DFT results

alpha-Al2O3 (R-3c), Zn on Al's site next to interstitial Cu, charge +1, spin 1/2, about C1 symmetry, nucleus: O with 3 Al at 1.85 to 2.03 Å, 1 Cu at 1.96 Å and 1 Zn at 2.13 Å, 1.96 Å from the atom with the most spin by r2SCAN on HSE06 geometries → site spin magnetisation (Voronoi-cell integration) 0.087 electrons
HZO (HfZrO4) (Pc), S_{O} center, polar orthorhombic phase, Hf and Zr in alternate (001) planes, charge +1, spin 1/2, on the O site with 2 Hf and 1 Zr at a mean 2.11 Å, about C1 symmetry, nucleus: O with 2 Zr at 2.05 to 2.14 Å and 1 Hf at 2.14 Å, 3.02 Å from the atom with the most spin by r2SCAN on HSE06 geometries (remark: this charge is never the stable one) → electric quadrupole interaction constant eQV_zz/h of O-17 2.00 MHz, site spin magnetisation (Voronoi-cell integration) 0.018 electrons